Li2BaW2O8 in C2/c, (011) surface | DFT (r2SCAN) | γ_surf: 0.43 J m⁻²
CaCo4 in I4/mmm, (103) surface | DFT (r2SCAN) | γ_surf: 1.61 J m⁻²
SnTe in P63mc, (11-28) surface | r2SCAN+rVV10 | γ_surf: 0.42 J m⁻²
CaTm5MgS8 in P42/mmc, (210) surface | DFT (r2SCAN) | γ_surf: 0.85 J m⁻²
LiCu₂VO₄(230) surface in Pmn2₁ | DFT (r2SCAN) | γ_surf: 0.48 J m⁻²
dibasic lead sulfate (Pb₃O₂(SO₄)) in P2₁/m, (100) face | DFT (r2SCAN) | γ_surf: 0.29 J m⁻²
K₂PdPoSe(031) surface in Imm2 | r2SCAN+rVV10 (remark: may be polar) | γ_surf: 0.47 J m⁻²
MoRuGe(211) surface in F4̄3m | DFT (r2SCAN) | γ_surf: 2.28 J m⁻²
Ag₃Au₃Ge₁₀P₁₂(0001) surface in R3m | DFT (r2SCAN) (remark: may be polar) | γ_surf: 0.87 J m⁻²
PdGa2 in Fm-3m, (210) surface | DFT (r2SCAN) (remark: perhaps lowered by a distortion) | γ_surf: 1.03 J m⁻²
Nb₃W(021) surface in Pmma | DFT (r2SCAN) | γ_surf: 2.73 J m⁻²
Sc₂SeS(202̄1) surface in P6̄m2 | DFT (r2SCAN) | γ_surf: 0.98 J m⁻²
ZB gallium(III) arsenide(331) surface | r2SCAN+rVV10 (remark: may be polar) | γ_surf: 1.13 J m⁻²; vs experimental value: GaAs (F-43m): surface energy = 0.76 J/m² (single crystal, (110) face, double cantilever beam)
Mg5Ga3 in I4/mcm, (111) surface | DFT (r2SCAN) | γ_surf: 0.71 J m⁻²
C40 niobium disilicide(101̄2) surface in P6₂22 | DFT (r2SCAN) | γ_surf: 2.25 J m⁻²
ullmannite-type IrSbSe(210) surface in P2₁3 | DFT (r2SCAN) | γ_surf: 1.43 J m⁻²
PbBiTe₄(0001) surface in P3̄m1 | DFT (r2SCAN) | γ_surf: 0.06 J m⁻²
Ba₆CeO₈(210) surface in Fm3̄m | DFT (r2SCAN) | γ_surf: 0.67 J m⁻²
TiNb₃Te₃I₅(100) surface in Cm | r2SCAN+rVV10 | γ_surf: 0.15 J m⁻²
Cs₈Ag₃(101̄2) surface in P3̄m1 | DFT (r2SCAN) | γ_surf: 0.12 J m⁻²
TaMo₈Fe(310) surface in P4/m | DFT (r2SCAN) | γ_surf: 2.95 J m⁻²
antiperovskite Ca₃BiN(110) surface in Pm3̄m | DFT (r2SCAN) | γ_surf: 0.99 J m⁻²
Cu₂CdSiTeSe₃(112̄) surface in Cm | DFT (r2SCAN) | γ_surf: 0.41 J m⁻²
Ni₃Si₂(012) surface in P2₁/m, NSP calculation | DFT (r2SCAN) | γ_surf: 1.76 J m⁻²
Mo3Sb5Te2 in I4/mmm, (213) surface | r2SCAN+rVV10 (remark: may be polar) | γ_surf: 1.36 J m⁻²
Cs₆InGaSb₄(101̄) surface in P2₁/m | DFT (r2SCAN) | γ_surf: 0.13 J m⁻²
Ba₂ZrTe₂Se₂(001) surface in Pbam | r2SCAN+rVV10 | γ_surf: 0.55 J m⁻²
LiPd₂Be₁₅(101̄1) surface in P3m1 | DFT (r2SCAN) | γ_surf: 2.22 J m⁻²
TcTeSe(100) surface in F4̄3m | r2SCAN+rVV10 | γ_surf: 0.69 J m⁻²
tellurium dioxide(106) surface in Pbca | r2SCAN+rVV10 | γ_surf: 0.38 J m⁻²
ScSbS₃(011̄8) surface in R3m | r2SCAN+rVV10 | γ_surf: 0.49 J m⁻²
tetragonal tungsten disilicide(110) surface in I4/mmm | DFT (r2SCAN) | γ_surf: 2.44 J m⁻²